Simulation summary

Calculations on polar orthorhombic (Pca21) Hf0.5Zr0.5O2 with Ca on 6.25% of the cation sites and Nb on 12.5% of the cation sites (stress-free, one quasi-random Hf13Zr13Nb4Ca2O64 cell, single domain, axis 1 the long one and 3 along the polarization as counted from fluorite) with r2SCAN meta-GGA (remark: not checked against measurements) yield a piezoelectric strain coefficient d33 of -2.2 pm/V, a piezoelectric strain coefficient d31 of -5.8 pm/V, a piezoelectric strain coefficient d32 of -2.5 pm/V, a piezoelectric strain coefficient d15 of -3.3 pm/V, a piezoelectric strain coefficient d24 of 11.2 pm/V and an effective piezoelectric coefficient d33,f of a clamped film along c of -4.54 pm/V.

With r2SCAN+rVV10, we obtain for polar orthorhombic (Pca21) HfO2 with Nd on 6.25% of the cation sites and compensating vacancies on 1.56% of the O sites (stress-free, one quasi-random Hf30Nd2O63 cell) an effective coordination of Nd atoms of 6.5, a mean bond length around Nd of 2.344 Å, an effective coordination of Hf atoms of 6.6, a mean bond length around Hf of 2.129 Å, an effective coordination of O atoms of 3.3 and a mean bond length around O of 2.134 Å.

With ωB97X-D3(BJ), we obtain for gaseous NF2Cl⁻ (doublet, in loosely held pieces, anion of: chlorodifluoroamine) a stockholder (Hirshfeld) charge on N of 0.02 e, a Hirshfeld charge q(F) per atom of -0.08 e, a stockholder (Hirshfeld) charge on Cl of -0.87 e, a net Hirshfeld spin population at the N site of 0.74, an unpaired spin population on each fluorine from Hirshfeld analysis of 0.10 and a net Hirshfeld spin population at the Cl site of 0.07.

With r2SCAN+rVV10, we obtain for an inhibitor layer of iodoethane (bound by EtI + H* → C2H5* + HI) on amorphous Al₂O₃ surface bearing 7.2 OH groups per nm² (1.11 nm² cell) (remark: this method missed its lab check on layers' densities and losses; one patch of a glass that a learned potential made; the full layer is unfavourable at 200 °C and 100 Pa; the slab has a lower form) a reaction energy per added molecule from 3.6 to 4.5 per nm² of 0.55 eV and a reaction energy per added molecule from 4.5 to 5.4 per nm² of 0.91 eV.

With PBEsol ΔSCF on r2SCAN geometries, we obtain for a pair made of a H interstitial and a Si-on-C antisite in 4H-silicon carbide (#186) (4H polytype, charge -1, on the C site with 4 Si at 1.89 Å, atom: Si with 4 Si at 2.15 to 2.19 Å, part of the defect) (remark: such values missed their lab check; the frozen core may make Si's shifts 10 to 20% too large) a Si 2p binding energy minus its site-averaged value in the defect-free lattice of -3.43 eV.

Calculations on gaseous MgS (name: magnesium monosulfide) with ωB97M-V//ωB97X-D3(BJ) yield a S(3p) character of the hole left by vertical ionisation of 96 %, a residual weight of the vertically ionized orbital after projecting out the occupied free-atom shells of 4 % and an RMS radius of the orbital vacated by vertical ionization of 1.4 Å.

With HSE06 hybrid DFT, we obtain for W on In's site next to a vacancy of In in InGaZnO4 (P2/m) (with its cations ordered, in its lowest form at each charge) (remark: the supercell may bias an open shell's anisotropy; not checked against measurements) a dΔE_f/dε for (001) in-plane biaxial strain (positive in tension), q = -1, εF = 0 at the VBM of 85 meV/% and a strain coefficient of the formation energy for uniaxial stress along [100], tension positive, charge state q = -1, EF = VBM of 22 meV/%.

With LAK on r2SCAN geometries, we obtain for InGaZnO₄ in the R3m structure with 25% W occupancy of the In positions (dopant density 3.1×10²¹ cm⁻³) (crystal with Ga and Zn in separate layers, periodic array of neutral dopants, at the undoped r2SCAN lattice, no spin-orbit coupling) (remark: not checked against measurements; dopant states pin the Fermi level, so the carrier count is an estimate) a total magnetic moment per dopant of 2.85 μB, a magnetisation projected onto the W atom of 2.20 μB and a magnetization on the sites adjacent to W of 0.06 μB.

With rev-vdW-DF2, we obtain for an isolated Rh adatom on Cl-covered Si(111) (Cl bound 1:1 to the top-layer Si atoms) (remark: the same calculation in r2SCAN+rVV10 missed its lab check on barriers; the adatom is metastable, as it's lower once it enters or rearranges the surface; it may sink or react before it hops; it lies within the top layers, so is no ordinary adatom) a lowest-barrier direction's hop activation energy of 0.937 eV.

Calculations on the reaction Ru(C2H5)Cp(CO)* → RuCp(CO)* + C2H5* on Ru(0001) with harmonic transition-state theory on optB88-vdW//rev-vdW-DF2 (remark: the same calculation in rev-vdW-DF2 missed its lab check on barriers) yield a base-10 logarithm of the forward reaction rate constant in s⁻¹ at 200 °C of 10.2, a base-10 logarithm of the forward reaction rate constant in s⁻¹ at 300 °C of 10.7, a base-10 logarithm of the forward reaction rate constant in s⁻¹ at 400 °C of 11.1 and a log10 kb (s⁻¹ per site, unit coverages) at 300 °C of 4.5.

Calculations on the cleavage of the Si–N bond of the silicon nitride cluster model Si(NHSiH₃)₂(NH₂)-NH₂ by H₃PO₄ in aqueous solution (3 further explicit waters, etchant at 1 mol/L, associative path) with ωB97M-V/SMD//B3LYP-D4 (remark: this method missed its lab check; ωB97M-V's Si-N barriers are far below those from measured etch rates) yield an activation free energy at 25 °C (largest rise from the reactants or any earlier minimum) of 18.3 kJ/mol, a log₁₀(k_TST/s⁻¹) per bond (25 °C, [etchant] = 1 M) of 9.6 and a log_10 of the per-bond second-order Eyring rate constant (M⁻¹ s⁻¹) at 25 °C in the dilute limit of 9.8.

Calculations on the CO adlayer on the Sc/Si-terminated ScSi(010) surface (c < a < b) (1.16 nm² cell) with rev-vdW-DF2 (remark: not checked against measurements; the surface itself rearranges; at best metastable in rev-vdW-DF2; the program warned about an electronic state; may be far too high, as forms that rebuild the surface were set aside) yield an average binding energy per adsorbate at 14.6 per nm², with negative meaning bound of -0.82 eV.

Calculations on the band of the umbrella of CH3 bonded to N (4 modes per cell) at the reacting site after the step Hf(NEtMe)4 → Hf(NEtMe)3* + NEtMe* on pristine β-Si₃N₄(0001) (1.5 nm² cell) with GGA-PBEsol (remark: not checked against measurements; the product may have lower forms) yield an out-of-plane IR intensity per cell of 6.6 km/mol.

With RPBE//r2SCAN+rVV10, we obtain for the reaction O-H* + MoO2Cl2 → O-MoO2Cl* + HCl (first ligand exchange) on monoclinic HfO₂(001) ALD starting surface with 7.6 bridging hydroxyls (OH) per nm² (1.06 nm² cell) (remark: r2SCAN+rVV10 missed its lab check on barriers; a lower path may exist) a surface reaction barrier from the adsorbed reactant, E_act of 1.40 eV, an apparent activation energy (TS relative to the separated reactants) of 1.18 eV and a reverse activation energy from the adsorbed products of 1.22 eV.

Calculations on a Hf atom (bonded to 4 O at 1.99 to 2.26 Å and 1 Ti at 3.10 Å; 2.5 Å into the monoclinic HfO2(001) from the electrode's outer plane) in a stack of TiN(111)/m-HfO₂(001)/TiN(111) stack with r2SCAN meta-GGA (remark: one small model of the interface) yield a ground-state Bader charge of Hf of 1.51 e and an increase in electron population on the core-hole atom from states within about 1 eV of the Fermi energy of 0.53.

Calculations on an O vacancy filled by one H in amorphous In-Ga-Zn oxide, In:Ga:Zn atomic ratio 2:3:1 (mean over sites, Fermi level at the conduction band minimum, against ½O2 and ½H2) with HSE06 (relaxed in HSE06) (remark: a learned potential made the glass; not checked against measurements) yield a charged-state formation energy (q = +1) of 3.32 eV.

Calculations on As on W's site in 2H-WS2 (P63/mmc) with DD-RSH-CAM (remark: this charge state isn't settled) yield a nearest-neighbour distance dNN of As (neighbour: S), charge -2 of 2.41 Å and a displacement of As from the lattice site in charge state -2 of 0.33 Å.

With HSE06 on r2SCAN geometries, we obtain for an In atom (with a share of the trapped electrons; neighbours O at 2.14, 2.26, 2.27 and 2.40 Å; nearest metal In at 2.94 Å; 3.17 Å from the defect) at interstitial H (charge -1; as a hydroxyl; nearest metals In at 2.6 Å, Zn at 2.7 Å, In at 2.7 Å, In at 2.7 Å and Zn at 2.8 Å) in amorphous indium zinc oxide with an atomic In:Zn ratio of 2:1 (remark: such values missed their lab check, which had only other elements; a learned potential made the glass; it may ionize in a larger cell; metals trap two of the electrons, and in HSE06 such forms are almost never as stable as charge +1) a C_Q (e²qQ/h) of ¹¹⁵In of -336 MHz and a quadrupolar asymmetry parameter ηQ of 0.19.

With harmonic transition-state theory on rev-vdW-DF2, we obtain for dissociation of adsorbed Mo(cyclo[CCHCHCHCH])(CH₂CHCH₂)(CO)₂ into Mo(CH₂CHCH₂)(CO)₂* and cyclo[CCHCHCHCH]* on Mo(321) (remark: this method missed its lab check on barriers; the saddle has no imaginary mode on a rigid slab) a base-10 logarithm of the forward reaction rate constant in s⁻¹ at 200 °C of 4.8, a base-10 logarithm of the forward reaction rate constant in s⁻¹ at 300 °C of 6.3, a base-10 logarithm of the forward reaction rate constant in s⁻¹ at 400 °C of 7.3 and a log10 kb (s⁻¹ per site, unit coverages) at 300 °C of -0.2.

With DFT-LDA, we obtain for layered hexagonal Al₀.₇₅Sc₀.₂₅N alloyed with La (16.7% of the cation sublattice), flat layers imposed (clamped to the wurtzite phase's (0001) plane at -1% biaxial strain, one quasi-random Al28Sc12La8N48 cell) (remark: not checked against measurements) an energy referenced to the wurtzite film of 323.7 meV per formula unit.

Calculations on an isolated neutral As–Sn atom pair (lowest electronic state found, classical scattering by the repulsive part of the potential, by centre-of-mass energy) with scalar-relativistic CCSD(T) (remark: not checked against measurements) yield a cross section for momentum transfer at an energy of 100 eV of 4.64 Å² and a cross section for momentum transfer at an energy of 300 eV of 2.98 Å².

Calculations on the reaction Mo(cht)(CO)3 → Mo(cht)(CO)2* + CO* (Mo(cht)(CO)3 = tricarbonyl(cycloheptatriene)molybdenum) at a full inhibitor layer of acetylacetone (enol) (bound by Hacac → C5H7O2* + ½ H2; 2.7 per nm²) on bare W(110) (1.48 nm² cell) with rev-vdW-DF2//r2SCAN+rVV10 (remark: not checked against measurements; from a constrained structure, not a true saddle; other bonds change too; the top may be a constrained point on the way into the layer) yield an apparent barrier (transition state vs. separated reactants) of 1.68 eV and a ΔETS = ETS(with inhibitor) − ETS(without inhibitor), best site on each surface of 6.90 eV.

With one-shot HSE06 on r2SCAN+rVV10 orbitals and geometries, we obtain for a substrate-free ultrathin film of anatase-type TiO₂ (parent space group I41/amd, (112) orientation, 6 cation layers) (with 1 × (3 O replaced by 2 N) on each face per 29 Å² cell) (remark: not checked against measurements) a surface energy σ (mean of both faces, relative to the crystal and free NH3 and H2O at 0 K) of 3.60 J/m2, a formation energy from the clean slab per 2 N substituted for 3 O (NH₃ consumed, H₂O released, negative if exothermic) of 4.992 eV and an ionization energy shift with respect to the bare film (referenced to the bulk band edge, average of both faces) of -1.08 eV.

With r2SCAN+rVV10, we obtain for centrosymmetric orthorhombic (Pbcn) Hf₀.₅Zr₀.₅O₂ with Y dopants on 12.5% and Ta dopants on 12.5% of the metal sites (stress-free, one quasi-random Hf12Zr12Y4Ta4O64 cell) (remark: not checked against measurements) a theoretical E_gap (counting any defect levels) of 4.66 eV.

Calculations on a lone palladium (Pd) atom on free-standing pristine monolayer 1H-MoS₂, lattice stretched 2% in both in-plane directions (at the transition state for passing through) with r2SCAN+rVV10 yield a perpendicular distance from the mid-plane of the sheet of 0.28 Å, a QB(Pd) of 0.09 e, a Hirshfeld moment on Pd of 0.19 μB, a total spin magnetic moment of 0 μB, a d_min(Pd–S) of 2.30 Å and a d_min(Pd–Mo) of 2.46 Å.

With HSE06 hybrid DFT, we obtain for wurtzite GaN with 4.17% Zn on the cation sublattice and 4.17% O on the anion sublattice (stress-free, one quasi-random Ga46Zn2N46O2 cell) (remark: not checked against measurements) a static k value perpendicular to the c-axis at fixed strain of 9.33 and a κ33 (static, fixed strain) of 10.35.

With r2SCAN+rVV10//rev-vdW-DF2, we obtain for the reaction W(CH2)(CH3)* → W(CH3)* + CH2* on Si-terminated tetragonal WSi2(112) (remark: the same calculation in rev-vdW-DF2 missed its lab check) an intrinsic activation energy of the surface step, from the adsorbed reactant of 1.39 eV.

With LAK on r2SCAN geometries, we obtain for a Ga atom (bonded to 5 O at 1.88 to 2.01 Å) in amorphous In-Ga-Zn oxide (In:Ga:Zn = 3:1:1) (defect-free, quenched sample 2) (remark: such values missed their lab check; a learned potential made the glass) a ⁷¹Ga quadrupole coupling constant (C_Q) of 7.1 MHz.

With HSE06 on r2SCAN+rVV10 geometries, we obtain for Co-substituted polar orthorhombic Hf₀.₅Zr₀.₅O₂ with Co on 6.25% of cation sites and 3.12% of the O sites vacant to compensate it (stress-free, one quasi-random Hf15Zr15Co2O62 cell, uniform polarization reversal through the tetragonal structure) (remark: not checked against measurements; the tetragonal structure is distorted) a ferroelectric switching energy barrier of 34.1 meV per formula unit.

Calculations on the gas-phase reaction [ScBr3]2 → 2 ScBr3 with a collision-limit estimate on ωB97M(2)//PBE0-D3(BJ) (remark: not checked against measurements) yield a log10 of an upper bound on the high-pressure rate constant in s⁻¹ at 200 °C of -3.3, a log10 of an upper bound on the high-pressure rate constant in s⁻¹ at 300 °C of 0.6 and a log10 of an upper bound on the high-pressure rate constant in s⁻¹ at 400 °C of 3.3.

Calculations on OH adsorbed on hydroxylated bixbyite Y2O3(111), with 3.1 bridging OH per nm² (coverage 0.52 per nm², intact) with rev-vdW-DF2//r2SCAN+rVV10 (remark: not checked against measurements; the gap nearly closes, so it's sensitive to the cell and method) yield an adsorption energy (negative if bound) of -2.15 eV.

Calculations on the gas-phase reaction Al(iPr-amd)Cl2 → Al(CH3)Cl2 + CH3CH(CH3)NCNCH(CH3)CH3 (iPr-amd: N,N'-diisopropylacetamidinate) with ωB97M-V//PBE0-D3(BJ) in PySCF (remark: not checked against measurements) yield a molar reaction enthalpy at 298 K of 287.4 kJ/mol.